Computed values

* SrAlO3 (Pm-3m): LDA DOS within ~0.4 eV of EF 0.709 states/eV per atom
* rhombohedral Al5B2P2Sb5 (R3m, #160), with the lattice vectors of Al5B2P2As5: PBEsol DOS within ~0.4 eV of EF 0.159 states/eV per atom
* rhombohedral AlBiLaO6Ru (R3, #146): TM DOS within ~0.4 eV of EF 0.343 states/eV per atom, spin polarization near the Fermi level -72.93 %, highest spin moment of any atom 0.717 μ_B, E_mix (ref. La2RuAlO6 and Bi2RuAlO6, both R-3) -4.259 meV/atom
* Ti2Co3NiAl6 (I4mm), at 1.5 GPa: PBEsol DOS within ~0.4 eV of EF 0.630 states/eV per atom
* rhombohedral AlLi2Zn3 (R-3m, #166): r2SCAN DOS within ~0.4 eV of EF 0.251 states/eV per atom, ω_max(Γ) of the simulation cell 388.1 1/cm
* trigonal Al3LaN6Sc2 (P3m1, #156): LAK DOS within ~0.4 eV of EF 0.138 states/eV per atom
* trigonal Mo2O8W (P-3m1, #164), under biaxial strain of +3% in the (0001) plane, other dimensions fixed: HSE06 DOS within ~0.4 eV of EF 0.237 states/eV per atom
* hexagonal SV (P-6m2, #187): r2SCAN DOS within ~0.4 eV of EF 0.689 states/eV per atom, Voigt–Reuss–Hill shear modulus 129.1 GPa, polycrystalline Young's modulus (Hill) 311.8 GPa, C11 318.8 GPa, C12 89.28 GPa, C13 89.07 GPa
* monoclinic P2S3SeZr4 (Pm, #6): r2SCAN+D3(BJ) DOS within ~0.4 eV of EF 0.317 states/eV per atom, ω_max(Γ) of the simulation cell 390.1 1/cm, E_mix (ref. Zr2PS2 and Zr2PSe2, both R-3m) 0.841 meV/atom
* orthorhombic MgMn2O3 (Immm, #71): PBEsol+SOC (remark: not the ground state) DOS within ~0.4 eV of EF 0.279 states/eV per atom, highest spin moment of any atom 4.348 μ_B, largest orbital moment magnitude on any atom 0.001 μ_B
* tetragonal CoFe2NiP4Pd4 (I-42m, #121): mTASK DOS within ~0.4 eV of EF 0.326 states/eV per atom
* tetragonal GaIn5Rh4Ru2 (I4mm, #107): r2SCAN+rVV10 DOS within ~0.4 eV of EF 0.371 states/eV per atom